According to r2SCAN+rVV10, tetragonal AgHg$_2$InS$_4$ [I-42m, #121] has a mean Ag on-site force constant of 49 N/m, a mean Hg on-site force constant of 67 N/m, a mean In on-site force constant of 156 N/m and a mean S on-site force constant of 123 N/m.